Calculated properties

Crystal & Symmetry & Case & Method & Remark & Result \\
\hline
CoCp2 adsorbed on bare NiSi(010), in the setting Pnma, whose b is the shortest axis & - & adsorbed as the whole molecule, 0.89 per square nanometre & rev-vdW-DF2 & not checked against measurements; may include a relaxation of the slab itself; partly dissociated, with a bond stretched by over 18%; the thin slab distorts; the surface is metastable, as it has a lower form; a bond of the surface opens & adsorption energy (negative if bound) -2.24 eV \\
Co at the Σ3(111)[11̄0] coherent twin boundary in fcc Rh & - & on Rh sites, solute coverage 5.33 atoms/nm² & r2SCAN + Landauer transport & this method missed its lab check on pure metals' clean boundaries; what a magnetic solute adds depends strongly on the functional; may not be converged & specific resistance added to the clean boundary's 0.238 fΩ m²; specific resistance 0.312 fΩ m²; mean electron reflection probability 40.9 %; Landauer conductance per area 1.309 ×10¹⁵ S/m² \\
formation of AlCl₂* and Cl* from AlCl₃* on the Al/Sc-terminated Al₃Sc(111) slab with Br preadsorbed at an areal density of 7.7 nm⁻² & - & slab area 1.16 × 10⁻¹⁴ cm² per cell & RPBE//rev-vdW-DF2 & the saddle has no imaginary mode on a rigid slab & activation barrier from the adsorbed reactant 2.27 eV; energy of the transition state relative to the gas-phase reactant 2.35 eV \\
cubic nickel disilicide (NiSi₂) & Fm3̄m & Si-site Na, element-rich limits at μ_i = μ_i(pure element) or where a vacancy formation energy reaches zero, other compounds neglected & PBEsol on r2SCAN geometries & not checked against measurements & solution energy (Ni-rich, Na from bulk Na) 0.66 eV; solution energy (Si-rich, Na from bulk Na) 1.34 eV \\
amorphous In-Ga oxide (In:Ga = 1:5) & - & O atom (bonded to 3 Ga; 2.77 Å from the defect) at interstitial H (charge -1; as H on metal; nearest metals Ga at 1.6 Å, In at 2.3 Å, Ga at 3.0 Å, In at 3.1 Å and Ga at 3.2 Å) & r2SCAN meta-GGA & such values missed their lab check; a learned potential made the glass; usually not the lowest form at this charge & quadrupole coupling C_Q of ¹⁷O 3.60 MHz; field-gradient asymmetry η 0.27 \\
reaction Si₂Cl₆* → SiCl₂SiCl₃* + Cl* on Co/Si-terminated CoSi(100) precovered with 1.9 (Cp) per nm² & - & slab area 1.56 × 10⁻¹⁴ cm² per cell & rev-vdW-DF2 & this method missed its lab check on clean surfaces' barriers & activation barrier from the adsorbed reactant 0.12 eV; energy of the transition state relative to the gas-phase reactant -1.80 eV \\
the aqueous cleavage of the Si-O bond of SiF3-OSiH3 (a cluster model of SiO2) by HF2⁻ & - & 3 further explicit waters, etchant at 1 mol/L, associative path & ωB97M-V/C-PCM//B3LYP-D4 & this method missed its lab check; the change with temperature is unreliable & log10 of the Eyring rate per bond in s⁻¹ (80 °C, 1 mol/L of etchant) 7.8 \\
(110) surface of tungsten with a 2×1 superstructure of oxygen in threefold hollows at half-monolayer coverage & - & surface W atom (bonded to O and 10 W, and to N of the adsorbate; 1.0 Å below the adsorbate-free surface's top heavy atom) beside the adsorbed product of the step SiMe3(NMe2) → SiMe3* + NMe2*, surface coverage 0.88 nm⁻² & PBEsol ΔSCF on r2SCAN+rVV10 geometries & its lab check passed, but had no case like this; the product may have lower forms & core-level W 4f7/2 binding energy (from the Fermi level, calibrated to one measured line) 31.63 eV; core-level W 4f7/2 binding-energy shift (relative to the substrate's own line) 0.24 eV \\
α-cristobalite SiO₂(101) surface with 4.9 single silanol groups per nm² & - & band of the Si-O stretch of OH bonded to Hf and Si (one mode per cell) at the reacting site after the step O-Hf(OMe)3* + H2S → O-Hf(OMe)2(SH)* + MeOH (earlier: Hf(OMe)4 monomer binds at O-H and loses OMe as MeOH), computational cell 1.6 nm² in area & GGA-PBEsol & not checked against measurements; the product may have lower forms; less sure, as it couples to atoms that were held & infrared intensity (per cell, field normal to the surface) 31 km/mol \\
bare θ-TaN(0001), ending in Ta & - & C atom (in C4H12NSi; bonded to 3 H and N; C-N 1.47 Å) of reacted SiMe2(NMe2)2 (split into C4H12NSi (on Ta) and C2H6N (on Ta)), surface coverage 1.12 nm⁻² & PBEsol ΔSCF on r2SCAN+rVV10 geometries & its lab check passed, but had no case like this; the surface is metastable, as it has a lower form; other products may be lower & core-level C 1s binding energy (from the Fermi level, calibrated to one measured line) 285.53 eV \\
gaseous [LiCl]2 & - & name: lithium chloride dimer & binary-encounter-Bethe (BEB) theory on G0W0 levels//ωB97X-D3(BJ) & not checked against measurements & electron-impact ionization rate coefficient (Maxwellian electrons, kT = 2 eV) 3.4e-16 m³/s; electron-impact ionization rate coefficient (Maxwellian electrons, kT = 3 eV) 2.9e-15 m³/s; electron-impact ionization rate coefficient (Maxwellian electrons, kT = 5 eV) 1.8e-14 m³/s; electron-impact ionization rate coefficient (Maxwellian electrons, kT = 10 eV) 8.8e-14 m³/s \\
wurtzite gallium nitride & P6₃mc & Be–Ca complex (Be_{Ga}–Ca_{Ga}), most stable configuration of each charge state & HSE06 hybrid DFT & not checked against measurements & transition level above the valence band top at a hydrostatic volume change of -1.5% (0/-1) 0.824 eV; transition level above the valence band top at a hydrostatic volume change of +1.5% (0/-1) 0.846 eV; transition level above the valence band top at -2% biaxial strain in the (001) plane (0/-1) 0.813 eV; transition level above the valence band top at +2% biaxial strain in the (001) plane (0/-1) 0.754 eV; transition level above the valence band top at -1% strain under uniaxial stress along [100] in the most favourable orientation (0/-1) 0.857 eV; transition level above the valence band top at +1% strain under uniaxial stress along [100] in the most favourable orientation (0/-1) 0.833 eV \\
Nb monomer at an A step (square microfacet) on Al(111) & - & - & transition-state theory on RPBE with r2SCAN+rVV10's prefactor & the same calculation in r2SCAN+rVV10 missed its lab check on barriers; the adatom is metastable, as it's lower once it enters or rearranges the surface; functionals disagree on its spin; only a scale, as the barrier is under 3 kT & rate per path of hopping on the terrace (250 °C) 1.6e+11 s⁻¹; rate per path of hopping on the terrace (400 °C) 2.9e+11 s⁻¹ \\
gas-phase conversion of MoOCl₃F to MoOCl₂F₂ via protonolysis by HF with release of HCl & - & - & transition-state theory with Eckart tunneling on ωB97M-V//ωB97X-D3(BJ) & this method missed its lab check on rates & log10 of the rate constant in cm³ molecule⁻¹ s⁻¹ (100 °C, high-pressure limit) -17.0; log10 of the rate constant in cm³ molecule⁻¹ s⁻¹ (200 °C, high-pressure limit) -16.3; log10 of the rate constant in cm³ molecule⁻¹ s⁻¹ (300 °C, high-pressure limit) -15.7; log10 of the rate constant in cm³ molecule⁻¹ s⁻¹ (400 °C, high-pressure limit) -15.3 \\
2H-MoS2 (P63/mmc) with Re on 3.12% of the Mo sites (5.8×10²⁰ cm⁻³) & - & bulk layered crystal, periodic array of neutral dopants, at the undoped r2SCAN+rVV10 lattice, no spin-orbit coupling & LAK on r2SCAN+rVV10 geometries & the same calculation in HSE06 missed its lab check & optical effective mass (undoped host with as many electrons in rigid bands) 0.717 m_e; unscreened plasma energy (undoped host with as many electrons in rigid bands) 1.05 eV \\
amorphous In-Ga oxide (In:Ga = 2:1) & - & O atom (bonded to 3 In and 1 Ga at 1.88 to 2.42 Å), defect-free, quenched sample 6 & r2SCAN meta-GGA & such values missed their lab check; a learned potential made the glass & quadrupole coupling C_Q of ¹⁷O 2.36 MHz; field-gradient asymmetry η 0.31 \\
hydroxylated α-Al2O3(1-102), with 4.1 terminal OH and 4.1 bridging OH per nm², after adsorbing 1.6 HF per nm² & - & periodic surface cell, 1.22 nm² in area & r2SCAN+rVV10 & from a provisional projection; the starting surface has a lower form & mean H-O ICOHP (added H bonded to 1 O) -8.63 eV; mean H-O bond order ICOBI (added H bonded to 1 O) 0.67 \\
pristine Cu(110) & - & adsorbed product of the step N2H4 → NHNH2* + H* (N2H4 dissociates at a bond to H), surface coverage 0.93 nm⁻² & r2SCAN on r2SCAN+rVV10 geometries & the product may have lower forms & work function with the adsorbate 3.73 eV \\
substitutional N on an O site near the amorphous HfO₂/amorphous SiO₂ interface & - & site in the amorphous HfO₂ film, 0.7 Å off interface 1, bonds to 1 hafnium and 1 silicon & HSE06 hybrid DFT & one site in one model & net spin moment (charge state +1) 0.00 μB; length of the N atom's shortest bond, to O (charge state +1) 1.539 Å; intrinsic atomic orbital (IAO) charge of the N atom (charge state +1) -0.67 e \\
dissociation of adsorbed MoO₂Cl₂ into adsorbed MoO₂Cl and Cl on Al-precovered Mo(321) (5.4 Al atoms per nm²) & - & slab area 1.11 × 10⁻¹⁴ cm² per cell & harmonic transition-state theory on RPBE//rev-vdW-DF2 & it may split as it lands; may be too fast, as any rise to the separated fragments isn't counted & log10 of the forward rate constant in s⁻¹ (200 °C) 8.1; log10 of the forward rate constant in s⁻¹ (300 °C) 9.0; log10 of the forward rate constant in s⁻¹ (400 °C) 9.6 \\
ion-pair dissociation of gaseous AlCl₃(thf) by electron impact into AlCl₂(thf)⁺ and Cl⁻ & - & thf: tetrahydrofuran & CCSD(T)//ωB97X-D3(BJ) & not checked against measurements & thermochemical threshold energy at 0 K 7.48 eV \\
amorphous Ga-Zn oxide (Ga:Zn = 1:5) & - & O atom (of a hydroxyl; neighbours Ga at 1.93 Å (which has 4 O), Zn at 2.07 Å (4 O), Zn at 2.31 Å (5 O); H at 0.969 Å; 0.97 Å from the defect) at interstitial H (charge +1; as a hydroxyl; nearest metals Ga at 2.5 Å, Zn at 2.6 Å, Zn at 2.9 Å, Zn at 2.9 Å and Zn at 3.0 Å) & r2SCAN ΔSCF & a learned potential made the glass; without the cell's charged background, about 0.2 eV higher per unit of positive charge & core-level O 1s binding-energy shift (relative to its element's mean in the defect-free film) 2.24 eV \\
4H-silicon carbide & - & Ge–S complex (Ge_{Si}–S_{C}), on the hexagonal C and hexagonal Si sites, net moment 1 μB at charge +1 and 0 μB at charge 0 & HISS & the pair isn't bound at some charges; such values missed their lab check & vertical photoionization energy (electron release from charge 0) 1.18 eV; vertical emission energy if radiative (hole capture at charge 0) 2.50 eV; vertical photoionization energy (hole release from charge +1) 3.64 eV \\
a-Ta₂O₅ functionalized with OH at 4.7 groups/nm² & - & surface Ta atom (bonded to 5 O, and to O of the adsorbate; 1.9 Å below the adsorbate-free surface's top heavy atom) beside reacted acetic acid (split into C2H3O2 (on Ta) and H (on O)), surface coverage 0.79 nm⁻² & HSE06 ΔSCF on r2SCAN+rVV10 geometries & its lab check passed, but had no case like this; one small patch, and a learned potential made the glass; the surface is metastable, as it has a lower form; other products may be lower; less sure for a transition metal in a compound & core-level Ta 4f7/2 binding-energy shift (relative to the substrate's own line) 0.10 eV \\